Calculated properties

crystal	space group	theory	result
Al3Hf3NiPd2	P-62m, hexagonal	r2SCAN meta-GGA	Hf 5d electron count per atom (filled states) 3.0; centroid of the occupied Hf 5d PDOS (EF = 0) -2.67 eV; Ni 3d electron count per atom (filled states) 8.9; centroid of the occupied Ni 3d PDOS (EF = 0) -2.45 eV; Pd 4d electron count per atom (filled states) 9.1; centroid of the occupied Pd 4d PDOS (EF = 0) -4.36 eV
CaLa3Pt8	R3m, rhombohedral	r2SCAN meta-GGA	La 5d electron count per atom (filled states) 2.2; centroid of the occupied La 5d PDOS (EF = 0) -3.26 eV; La 4f electron count per atom (filled states) 0.2; centroid of the occupied La 4f PDOS (EF = 0) -2.53 eV; Pt 5d electron count per atom (filled states) 8.9; centroid of the occupied Pt 5d PDOS (EF = 0) -3.44 eV
AgCsS4	P212121, orthorhombic	r2SCAN+rVV10	Cs 5p electron count per atom (filled states) 6.0; VBM-referenced center of mass of the occupied Cs 5p partial DOS -8.13 eV; Ag 4d electron count per atom (filled states) 9.8; VBM-referenced center of mass of the occupied Ag 4d partial DOS -3.38 eV; S 3p electron count per atom (filled states) 4.4; VBM-referenced center of mass of the occupied S 3p partial DOS -3.43 eV
C14H26N2O10	P1	r2SCAN+rVV10	C 2p electron count per atom (filled states) 2.6; VBM-referenced center of mass of the occupied C 2p partial DOS -5.22 eV; H 1s electron count per atom (filled states) 0.6; VBM-referenced center of mass of the occupied H 1s partial DOS -5.50 eV; O 2p electron count per atom (filled states) 4.7; VBM-referenced center of mass of the occupied O 2p partial DOS -3.16 eV
C3Ca3I2	Cmcm, orthorhombic	r2SCAN meta-GGA	C 2p electron count per atom (filled states) 3.6; I 5p electron count per atom (filled states) 5.7; VBM-referenced center of mass of the occupied I 5p partial DOS -3.17 eV
C12H16N6O10	P-1, triclinic	r2SCAN+rVV10	C 2p electron count per atom (filled states) 2.4; VBM-referenced center of mass of the occupied C 2p partial DOS -5.29 eV; H 1s electron count per atom (filled states) 0.5; VBM-referenced center of mass of the occupied H 1s partial DOS -6.74 eV; O 2p electron count per atom (filled states) 4.7; VBM-referenced center of mass of the occupied O 2p partial DOS -3.17 eV
CrMn3Te4	P-3m1, trigonal	r2SCAN meta-GGA	Mn 3d electron count per atom (filled states) 5.4; centroid of the occupied Mn 3d PDOS (EF = 0) -3.76 eV; Cr 3d electron count per atom (filled states) 4.9; centroid of the occupied Cr 3d PDOS (EF = 0) -2.17 eV; Te 5s electron count per atom (filled states) 1.8; centroid of the occupied Te 5s PDOS (EF = 0) -11.85 eV
Pt3S8V2	Pbam, orthorhombic	r2SCAN meta-GGA	Pt 5d electron count per atom (filled states) 8.4; VBM-referenced center of mass of the occupied Pt 5d partial DOS -3.73 eV; V 3d electron count per atom (filled states) 3.8; VBM-referenced center of mass of the occupied V 3d partial DOS -2.55 eV; S 3p electron count per atom (filled states) 4.4; VBM-referenced center of mass of the occupied S 3p partial DOS -3.61 eV
BaV2O6 (barium metavanadate)	P21/c, monoclinic	r2SCAN meta-GGA	Ba 5p electron count per atom (filled states) 5.9; VBM-referenced center of mass of the occupied Ba 5p partial DOS -10.20 eV; V 3d electron count per atom (filled states) 2.9; VBM-referenced center of mass of the occupied V 3d partial DOS -3.28 eV; O 2p electron count per atom (filled states) 4.8; VBM-referenced center of mass of the occupied O 2p partial DOS -2.17 eV
Pd7SnP2Te2	I4/mmm	r2SCAN meta-GGA	P 3p electron count per atom (filled states) 3.4; centroid of the occupied P 3p PDOS (EF = 0) -4.33 eV; Te 5s electron count per atom (filled states) 1.8; centroid of the occupied Te 5s PDOS (EF = 0) -11.61 eV; Te 5p electron count per atom (filled states) 4.1; centroid of the occupied Te 5p PDOS (EF = 0) -3.41 eV
Ba2AgAu4In3	P-4m2	r2SCAN meta-GGA	Ba 5p electron count per atom (filled states) 6.0; centroid of the occupied Ba 5p PDOS (EF = 0) -13.90 eV; Ag 4d electron count per atom (filled states) 9.9; centroid of the occupied Ag 4d PDOS (EF = 0) -4.58 eV; Au 5d electron count per atom (filled states) 9.7; centroid of the occupied Au 5d PDOS (EF = 0) -4.64 eV
AuS2Y4	Cmcm, orthorhombic	r2SCAN meta-GGA	Y 4d electron count per atom (filled states) 2.1; centroid of the occupied Y 4d PDOS (EF = 0) -2.53 eV; Au 5d electron count per atom (filled states) 9.5; centroid of the occupied Au 5d PDOS (EF = 0) -4.96 eV; S 3p electron count per atom (filled states) 4.6; centroid of the occupied S 3p PDOS (EF = 0) -5.19 eV
Nb2Te4V	C2/m, monoclinic	r2SCAN meta-GGA	Te 5p electron count per atom (filled states) 4.3; centroid of the occupied Te 5p PDOS (EF = 0) -3.49 eV
B2Mg3Rh5	P4/mbm, tetragonal	r2SCAN meta-GGA	Rh 4d electron count per atom (filled states) 8.5; centroid of the occupied Rh 4d PDOS (EF = 0) -2.58 eV; B 2p electron count per atom (filled states) 2.4; centroid of the occupied B 2p PDOS (EF = 0) -4.51 eV
PRbSe3	P3121, trigonal	r2SCAN+rVV10	Rb 4p electron count per atom (filled states) 6.0; VBM-referenced center of mass of the occupied Rb 4p partial DOS -10.31 eV; P 3p electron count per atom (filled states) 3.0; Se 4p electron count per atom (filled states) 4.5; VBM-referenced center of mass of the occupied Se 4p partial DOS -2.18 eV
CsMgP	P4/nmm, tetragonal	r2SCAN+rVV10	Cs 5p electron count per atom (filled states) 5.9; VBM-referenced center of mass of the occupied Cs 5p partial DOS -9.38 eV; P 3p electron count per atom (filled states) 5.0; VBM-referenced center of mass of the occupied P 3p partial DOS -1.24 eV
Zn9GaAl2	P4/mmm	r2SCAN meta-GGA	Al 3p electron count per atom (filled states) 3.3; centroid of the occupied Al 3p PDOS (EF = 0) -4.23 eV
(H3O)Br·H2O	P21/c	r2SCAN+rVV10	O 2p electron count per atom (filled states) 5.0; VBM-referenced center of mass of the occupied O 2p partial DOS -5.54 eV; H 1s electron count per atom (filled states) 0.4; VBM-referenced center of mass of the occupied H 1s partial DOS -8.05 eV; Br 4p electron count per atom (filled states) 5.6; VBM-referenced center of mass of the occupied Br 4p partial DOS -0.70 eV
Ni9AlGe2	P4/mmm	r2SCAN meta-GGA	Ni 3d electron count per atom (filled states) 8.9; centroid of the occupied Ni 3d PDOS (EF = 0) -2.03 eV; Al 3p electron count per atom (filled states) 2.4; centroid of the occupied Al 3p PDOS (EF = 0) -4.36 eV; Ge 4s electron count per atom (filled states) 1.5; centroid of the occupied Ge 4s PDOS (EF = 0) -9.74 eV
CuLaSb2	P4/nmm, tetragonal	r2SCAN+rVV10	Sb 5s electron count per atom (filled states) 1.6; centroid of the occupied Sb 5s PDOS (EF = 0) -9.37 eV; Sb 5p electron count per atom (filled states) 3.6; centroid of the occupied Sb 5p PDOS (EF = 0) -2.78 eV
C12H24CoN18O10	P-1, triclinic	r2SCAN+rVV10	N 2p electron count per atom (filled states) 3.5; VBM-referenced center of mass of the occupied N 2p partial DOS -5.23 eV; H 1s electron count per atom (filled states) 0.4; VBM-referenced center of mass of the occupied H 1s partial DOS -8.59 eV
ScAg2Ga	P63/mmc	r2SCAN meta-GGA	Sc 3d electron count per atom (filled states) 1.8; centroid of the occupied Sc 3d PDOS (EF = 0) -1.97 eV; Ag 4d electron count per atom (filled states) 9.7; centroid of the occupied Ag 4d PDOS (EF = 0) -5.55 eV; Ga 4s electron count per atom (filled states) 1.4; centroid of the occupied Ga 4s PDOS (EF = 0) -6.69 eV
Ca2CsF7Rb2	I4/mmm, tetragonal	r2SCAN meta-GGA	Cs 5p electron count per atom (filled states) 5.9; VBM-referenced center of mass of the occupied Cs 5p partial DOS -4.68 eV; Rb 4p electron count per atom (filled states) 6.0; VBM-referenced center of mass of the occupied Rb 4p partial DOS -7.18 eV; F 2p electron count per atom (filled states) 5.8; VBM-referenced center of mass of the occupied F 2p partial DOS -0.78 eV
F6PtSn	C2/m, monoclinic	r2SCAN+rVV10	F 2p electron count per atom (filled states) 5.6; VBM-referenced center of mass of the occupied F 2p partial DOS -4.75 eV